Computed values

Q: What does r2SCAN give for Mg_Ga in GaP (defect charge of -1) (remark: such values missed their lab check, which had only other elements; one k-point can split like atoms by about 0.3 eV)?
A: The initial-state P 2p binding-energy shift from the perfect crystal (mean over 4 atoms 2.5 Å from the defect's centre) is -0.93 eV and the initial-state Ga 2p binding-energy shift from the perfect crystal (mean over 11 atoms 3.9 Å from the defect's centre) is -0.35 eV.